First-principles data

| Formula | Symmetry | System | Method | Remark | Result | measured |
|---|---|---|---|---|---|---|
| K2CdH4 | I4/mmm, no. 139 | using the K2MgH4 cell parameters | PBEsol | - | Voigt–Reuss–Hill shear modulus 17.65 GPa; VRH-averaged elastic modulus E 44.67 GPa; elastic stiffness coefficient c11 59.34 GPa; elastic stiffness coefficient c12 23.42 GPa; elastic stiffness coefficient c13 17.84 GPa | - |
| RbHgTlCl6 | P312, no. 149 | using the CsHgTlCl6 cell parameters | PBEsol | - | Voigt–Reuss–Hill shear modulus 3.45 GPa; VRH-averaged elastic modulus E 9.34 GPa; elastic stiffness coefficient c11 21.97 GPa; elastic stiffness coefficient c12 14.13 GPa; elastic stiffness coefficient c13 5.59 GPa | - |
| AlTeF | P-1 | - | rev-vdW-DF2 | - | Voigt–Reuss–Hill shear modulus 13.18 GPa; VRH-averaged elastic modulus E 33.04 GPa; polycrystalline Poisson's ratio ν (Hill average) 0.253 | - |
| CoPtAgCu | Pmm2 | - | EAM (force field) | - | Voigt–Reuss–Hill shear modulus 38.07 GPa; VRH-averaged elastic modulus E 105.2 GPa; polycrystalline Poisson's ratio ν (Hill average) 0.381; aggregate compressional wave velocity VP 3.890 km s⁻¹; transverse sound velocity vt of the polycrystalline aggregate 1.705 km s⁻¹; Debye temperature derived from elastic moduli 240.8 K | - |
| Sc2AlN3 | Cm, no. 8 | - | MACE-MPA-0 (machine-learned potential) | - | Voigt–Reuss–Hill shear modulus 63.81 GPa; VRH-averaged elastic modulus E 166.5 GPa; polycrystalline Poisson's ratio ν (Hill average) 0.304; aggregate compressional wave velocity VP 7.992 km s⁻¹; transverse sound velocity vt of the polycrystalline aggregate 4.237 km s⁻¹; Debye temperature derived from elastic moduli 609.6 K | - |
| NbSiC2 | P3m1, no. 156 | - | SevenNet-l3i5 (machine-learned potential) | - | Voigt–Reuss–Hill shear modulus 61.35 GPa; VRH-averaged elastic modulus E 165.5 GPa; elastic stiffness coefficient c11 285.9 GPa; elastic stiffness coefficient c12 117.9 GPa; elastic stiffness coefficient c13 130.5 GPa; elastic stiffness coefficient c33 318.4 GPa | - |
| HgIn4Sb4Te | R3m, no. 160 | - | PET-OMat-S (machine-learned potential) | - | Voigt–Reuss–Hill shear modulus 15.78 GPa; VRH-averaged elastic modulus E 41.31 GPa; elastic stiffness coefficient c11 60.50 GPa; elastic stiffness coefficient c12 24.82 GPa; elastic stiffness coefficient c13 21.48 GPa; elastic stiffness coefficient c33 68.27 GPa | - |
| CaV2O4 | Cmcm | - | r2SCAN | not the ground state; doubtful: the cells may be in different spin or electronic states, so their differences needn't come from the stated change | Voigt–Reuss–Hill shear modulus 121.5 GPa; VRH-averaged elastic modulus E 307.1 GPa | - |
| Cu5Ge | C2/m, no. 12 | - | MACE-MPA-0 (machine-learned potential) | - | Voigt–Reuss–Hill shear modulus 35.29 GPa; VRH-averaged elastic modulus E 96.67 GPa; polycrystalline Poisson's ratio ν (Hill average) 0.369; aggregate compressional wave velocity VP 4.444 km s⁻¹; transverse sound velocity vt of the polycrystalline aggregate 2.022 km s⁻¹; Debye temperature derived from elastic moduli 292.3 K | - |
| 1T-PtS2 | P-3m1 | - | r²SCAN+D3(BJ) | - | Voigt–Reuss–Hill shear modulus 36.75 GPa; VRH-averaged elastic modulus E 89.04 GPa; elastic stiffness coefficient c11 215.8 GPa; elastic stiffness coefficient c12 64.58 GPa; elastic stiffness coefficient c13 27.51 GPa | - |
| CaIrCoSi2 | F222, no. 22 | F222-ordered | MACE-MPA-0 (machine-learned potential) | - | Voigt–Reuss–Hill shear modulus 62.35 GPa; VRH-averaged elastic modulus E 158.2 GPa; frequency of the highest optical mode at Γ in the computed cell 369.4 cm^-1; E − E(I-4m2 ordering) 4.322 meV atom⁻¹; polycrystalline Poisson's ratio ν (Hill average) 0.269; aggregate compressional wave velocity VP 5.233 km s⁻¹ | - |
| RbBaAs | P-62m, no. 189 | using the KBaAs cell parameters | r2SCAN | - | Voigt–Reuss–Hill shear modulus 10.83 GPa; VRH-averaged elastic modulus E 29.24 GPa; elastic stiffness coefficient c11 46.56 GPa; elastic stiffness coefficient c12 30.68 GPa; elastic stiffness coefficient c13 20.86 GPa | - |
| cubic ZrO2 | Fm-3m, no. 225 | - | PBEsol | - | Voigt–Reuss–Hill shear modulus 111.2 GPa; VRH-averaged elastic modulus E 291.1 GPa; polycrystalline Poisson's ratio ν (Hill average) 0.309; aggregate compressional wave velocity VP 7.999 km s⁻¹; transverse sound velocity vt of the polycrystalline aggregate 4.204 km s⁻¹; Debye temperature derived from elastic moduli 632.4 K | Young's modulus = 210 GPa (cubic), Poisson's ratio = 0.31 (cubic, 298 K); ZrO2 (monoclinic, P21/c): shear modulus = 97 GPa (polycrystal, extrapolated to zero porosity); ZrO2 (phase not stated): longitudinal speed of sound = 7020 m/s (ceramic, sample density 5.70 g/cm3), transverse speed of sound = 3660 m/s, or 3.66 km/s (ceramic, sample density 5.70 g/cm3) |
| Zr2V3Cu | R-3m | - | PET-OMat-S (machine-learned potential) | - | Voigt–Reuss–Hill shear modulus 37.24 GPa; VRH-averaged elastic modulus E 101.7 GPa; elastic stiffness coefficient c11 166.2 GPa; elastic stiffness coefficient c12 118.3 GPa; elastic stiffness coefficient c13 83.66 GPa; elastic stiffness coefficient c33 229.2 GPa | - |
| FeRh2In | Pm-3m, no. 221 | - | PET-OMat-S (machine-learned potential) | - | Voigt–Reuss–Hill shear modulus 57.25 GPa; VRH-averaged elastic modulus E 154.2 GPa; frequency of the highest optical mode at Γ in the computed cell 238.3 cm^-1; E − E(Fm-3m ordering) -10.21 meV atom⁻¹; polycrystalline Poisson's ratio ν (Hill average) 0.347 | - |
| Mn2Pd5Si | Pbam, no. 55 | - | MACE-MPA-0 (machine-learned potential) | not the ground state | Voigt–Reuss–Hill shear modulus 57.08 GPa; VRH-averaged elastic modulus E 152.7 GPa; polycrystalline Poisson's ratio ν (Hill average) 0.338; aggregate compressional wave velocity VP 4.971 km s⁻¹; transverse sound velocity vt of the polycrystalline aggregate 2.461 km s⁻¹; Debye temperature derived from elastic moduli 335.3 K | - |
| AgPtCuAl5 | P4mm, no. 99 | - | PET-OMat-S (machine-learned potential) | - | Voigt–Reuss–Hill shear modulus 22.15 GPa; VRH-averaged elastic modulus E 61.94 GPa; elastic stiffness coefficient c11 139.7 GPa; elastic stiffness coefficient c12 88.25 GPa; elastic stiffness coefficient c13 78.28 GPa; elastic stiffness coefficient c33 141.3 GPa | - |
| ZrGeO4 | I4_1/amd, no. 141 | - | rigid-ion Morse (force field) | - | Voigt–Reuss–Hill shear modulus 73.34 GPa; VRH-averaged elastic modulus E 199.2 GPa; elastic stiffness coefficient c11 426.8 GPa; elastic stiffness coefficient c12 164.9 GPa; elastic stiffness coefficient c13 132.4 GPa; elastic stiffness coefficient c33 394.1 GPa | - |
| Ni3ZnO7 | R-3, no. 148 | - | PET-MAD-S 1.6 (machine-learned potential) | - | Voigt–Reuss–Hill shear modulus 47.82 GPa; VRH-averaged elastic modulus E 125.8 GPa; elastic stiffness coefficient c11 315.4 GPa; elastic stiffness coefficient c12 92.43 GPa; elastic stiffness coefficient c13 56.11 GPa; elastic stiffness coefficient c33 115.4 GPa | - |
| Co2Al3 | P-3m1 | - | SevenNet-0 (machine-learned potential) | - | Voigt–Reuss–Hill shear modulus 53.53 GPa; VRH-averaged elastic modulus E 141.3 GPa; elastic stiffness coefficient c11 190.1 GPa; elastic stiffness coefficient c12 100.5 GPa; elastic stiffness coefficient c13 82.48 GPa; elastic stiffness coefficient c33 272.9 GPa | - |
| Ta11Mo | Immm, no. 71 | - | PET-MAD-S 1.6 (machine-learned potential) | - | Voigt–Reuss–Hill shear modulus 45.40 GPa; VRH-averaged elastic modulus E 123.2 GPa; polycrystalline Poisson's ratio ν (Hill average) 0.357; aggregate compressional wave velocity VP 3.558 km s⁻¹; transverse sound velocity vt of the polycrystalline aggregate 1.679 km s⁻¹; Debye temperature derived from elastic moduli 214.9 K | - |
| Ba2SbBr | R-3m | - | PBEsol+D3(BJ) | - | Voigt–Reuss–Hill shear modulus 15.15 GPa; VRH-averaged elastic modulus E 38.66 GPa; elastic stiffness coefficient c11 63.38 GPa; elastic stiffness coefficient c12 20.40 GPa; elastic stiffness coefficient c13 26.93 GPa | - |
| MgSn5O6 | P4mm, no. 99 | - | MACE-MPA-0+D3(BJ) (machine-learned potential) | - | Voigt–Reuss–Hill shear modulus 19.23 GPa; VRH-averaged elastic modulus E 51.24 GPa; elastic stiffness coefficient c11 98.26 GPa; elastic stiffness coefficient c12 82.76 GPa; elastic stiffness coefficient c13 29.30 GPa; elastic stiffness coefficient c33 47.47 GPa | - |
| Sr2RuZnO6 | C2/m | - | CHGNet 0.3.0 (machine-learned potential) | - | Voigt–Reuss–Hill shear modulus 33.61 GPa; VRH-averaged elastic modulus E 92.39 GPa; polycrystalline Poisson's ratio ν (Hill average) 0.374; aggregate compressional wave velocity VP 5.406 km s⁻¹; transverse sound velocity vt of the polycrystalline aggregate 2.421 km s⁻¹; Debye temperature derived from elastic moduli 348.8 K | - |